{"compound": "InF₃ (011̄2)", "system": "reaction InH2* + F* + H2(g) → InH3* + HF(g) at a top In atom (originally bonded to 6 F), surface area of 1.17 nm² per cell", "method": "ωB97M-V//r²SCAN+rVV10", "remark": "not checked against measurements; a state may be metastable", "reaction energy ΔE for taking up the ligand [eV]": 1.11}
{"compound": "CuAu-I ordered InGaAs2", "space_group": "P-4m2", "system": "Nb on Ga's site, net spin 1 μB at charge +1 and 2 μB at charge 0", "method": "r2SCAN", "remark": "such barriers missed their lab check, and real ones can be far lower", "classical barrier for electron capture at charge state +1 (configuration-coordinate diagram) [eV]": 0.02, "Marcus electron-capture barrier, q = +1 [eV]": 0.02, "classical hole-capture energy barrier from the crossing of the configuration-coordinate curves, initial charge 0 [eV]": 0.09, "hole capture barrier from Marcus theory (initial charge state 0) [eV]": 0.09}
{"compound": "rupture of the Si–O linkage of Si(OH)₃-OSi(OH)₃ (a molecular model of SiO₂) on attack by HF together with CH3COOH in water", "system": "microsolvated by 3 additional H2O, c(preassociated etchant) = 1 mol/L, associative path", "method": "LC-ωPBE-D3(BJ)/SMD//B3LYP-D4", "remark": "this method missed its lab check", "Gibbs free energy of activation ΔG‡ at 25 °C for the greatest climb from the reactants or any previously reached minimum [kJ/mol]": 52.5, "log10(k_Eyring/s⁻¹) per bond at 25 °C with 1 mol/L pre-associated etchant": 3.6}
{"compound": "initially bare wurtzite ZnO(101̄0) after O → 2 F substitution of 8.9 O per nm²", "system": "surface area of 1.34 nm² per cell", "method": "HSE06//r²SCAN+rVV10", "valence band maximum of the slab relative to vacuum [eV]": -8.65, "E_CBM − E_vac of the slab [eV]": -5.96}
{"compound": "Ni₁₂P₅", "space_group": "I4/m", "system": "geometry optimized at the r²SCAN level", "method": "HSE06 + Boltzmann transport with a constant mean free path", "remark": "the same calculation in r2SCAN missed its lab check", "initial slope dρ_H/dB of the ordinary Hall resistivity for B ∥ a at 295 K (negative if electron-like) [×10⁻¹⁰ m³/C]": -0.119, "initial slope dρ_H/dB of the ordinary Hall resistivity at 295 K for B ∥ c (negative if electron-like) [×10⁻¹⁰ m³/C]": 0.840, "orientationally averaged weak-field ordinary Hall coefficient at 295 K [×10⁻¹⁰ m³/C]": 0.201}
{"compound": "Co(OH)⁺ + OH + 2e⁻ channel in electron ionization of gas-phase Co(OH)₂", "method": "ωB97M-V//ωB97X-D3(BJ)", "remark": "not checked against measurements", "minimum energy thermochemically required for the reaction at 0 K [eV]": 12.29}
{"compound": "hydrogenated silicon-rich silicon nitride (SRN, a-SiN:H, H atomic fraction 13%) represented by Si₅₂N₅₆H₁₆", "system": "reaction Si-N + HF → Si-F + H-N of one molecule with one Si-N bond, representative scissile bond of 1.75 Å, attacked Si center 4-fold coordinated by N, departing N 3-fold by Si, angled 118° and 127° from that bond", "method": "r²SCAN+rVV10", "remark": "the glass is a bond-switching model; the attacked bond doesn't fully break", "ΔZPE of reaction (vs. free molecule + bare glass) [eV]": 0.14}
{"compound": "Mg-doped rutile TiO₂ with 1 Mg replacing Ti and 1 O vacancy per 8 formula units", "system": "lowest-energy configuration found, (110) film under +2% biaxial strain, space group P1, ideal rutile axes with a ≤ b, single domain, constant strain, 0 K", "method": "PBEsol", "remark": "the same calculation in r2SCAN+rVV10 missed its lab check; for one orientation of the dopants; the cell is polar, so this may be a frozen ferroelectric's response; undoped rutile TiO2 comes out much too soft", "⟨εs⟩": 112, "out-of-plane static dielectric constant": 50.3, "εs along a": 51.3, "static permittivity εb": 56.8, "static dielectric constant along c": 229}
{"compound": "gaseous LaF3⁻", "system": "doublet, anion of: lanthanum trifluoride", "method": "ωB97X-D3(BJ)", "Hirshfeld charge on La [e]": 0.31, "Hirshfeld partial charge on each fluorine atom [e]": -0.44, "Hirshfeld spin population on the La atom": 0.98, "per-atom F Hirshfeld spin population": 0.01}
{"compound": "orthorhombic Pca2_1 ZrO₂ doped with Si on 6.25% of the cation sites, with uncompensated vacancies on 1.56% of the O sites", "system": "zero external stress, one Zr₃₀Si₂O₆₃ SQS supercell, one domain, index 1 for the long axis and 3 for the polar axis, pointing along P relative to fluorite", "method": "HSE06", "remark": "not checked against measurements", "elastic stiffness constant C11 [GPa]": 290, "elastic stiffness constant C22 [GPa]": 371, "elastic stiffness constant C33 [GPa]": 371, "elastic stiffness constant C23 [GPa]": 124, "elastic stiffness constant C13 [GPa]": 86, "elastic stiffness constant C12 [GPa]": 110}
{"compound": "gaseous GaMe(OH2)", "system": "name: aqua(methyl)gallium", "method": "ωB97M-V//ωB97X-D3(BJ)", "ground-state multiplicity": 1}
{"compound": "elementary step H₂* + F* → HF* + H* on Al₃Ta(110) with Al termination", "method": "r²SCAN+rVV10//rev-vdW-DF2", "remark": "the same calculation in rev-vdW-DF2 missed its lab check", "transition-state energy relative to the separately adsorbed reactants [eV]": 1.56}